First-principles data

[HISS] scheelite LuNbO4 (space group I41/a): calculated energy gap = 6.30 eV
[DFT-r2SCAN] YAlO3 (yttrium monoaluminate) (space group #156): calculated energy gap = 3.51 eV
[DFT-r2SCAN] Pb2Fe2OS2F2 (space group I4/mmm), -3% biaxial strain in the (001) plane, other dimensions held (remark: doubtful: the run may have ended in a false, metastable or unconverged electronic or spin state): calculated energy gap = 0.00 eV
[DFT-r2SCAN] Cs2ZrBr5I (space group #107), -1.6% biaxial strain parallel to (100): calculated energy gap = 2.59 eV
[HISS] RhPt (space group #166): calculated energy gap = 0.00 eV
[r2SCANh] YSc2GaN4 (space group Cmmm): calculated energy gap = 1.54 eV
[DFT-r2SCAN] Ta8MnMo (space group P-1), at 2.5 GPa: calculated energy gap = 0.00 eV
[DFT-HSE06] GdPt5Al2 (space group I4/mmm): calculated energy gap = 0.00 eV